Calculated properties

RaPH (space group R3m, rhombohedral) / r²SCAN / computed band gap 1.31 eV
CaMgC4 (space group Cmmm, orthorhombic) / r²SCAN / computed smallest direct gap 2.979 eV
In3Al2AsN2P2 (space group Cm, monoclinic) / PBEsol / heat of formation -0.26 eV per atom
Ba2Al3InSe4Te4 (space group Pm, monoclinic) / r²SCAN / average high-frequency dielectric constant 5.560 / mean long-wavelength refractive index 2.358
CuHg2AlTe4 (space group Cm, monoclinic) / HISS / volume per atom 30.9 Å³/atom
AlInWO6 (space group P312, trigonal), +2% biaxial strain in the (10-10) plane / r²SCAN / computed smallest direct gap 2.843 eV
In4Cu4BiSb3 (space group P-43m, cubic) / r²SCAN (remark: without LO-TO splitting) / top zone-centre optical mode 151 cm-1
WRuCoIr (space group Pmmm, orthorhombic) / r2SCAN+rVV10 (remark: doubtful: it includes the strain energy of another functional's geometry) / heat of formation -0.09 eV per atom
Cd4SSeTe2 (space group Amm2, orthorhombic) / r²SCAN / volume per atom 31.0 Å³/atom
Cd2HgZnSe3S (space group Pmm2, orthorhombic), -1.2% biaxial strain in the (001) plane / LDA (remark: doubtful: the gap is so narrow that the bands may be crossed or inverted) / computed smallest direct gap 0.090 eV
ordered Cd0.25Hg0.75Te (space group I-42m, tetragonal), at 1 GPa / r2SCANh / computed band gap 0.38 eV
LaIrH6 (space group R-3m, rhombohedral), +2.4% biaxial strain in the (11-20) plane, other dimensions held / r2SCAN+D3(BJ) (remark: without LO-TO splitting) / top zone-centre optical mode 2144 cm-1
ordered Si0.25Ge0.75 (space group R3m, rhombohedral), +1.5% biaxial strain in the (0001) plane / r²SCAN (remark: without LO-TO splitting) / top zone-centre optical mode 401 cm-1
KCdYF6 (space group P312, trigonal) / PET-MAD-S 1.6 (machine-learned potential) / heat of formation -3.44 eV per atom
KBiF6 (space group P312) / PET-MAD-S 1.6 (machine-learned potential) / heat of formation -2.38 eV per atom
ZrIr2Ni (space group P4/mmm, tetragonal) / HSE06 (remark: without LO-TO splitting) / top zone-centre optical mode 232 cm-1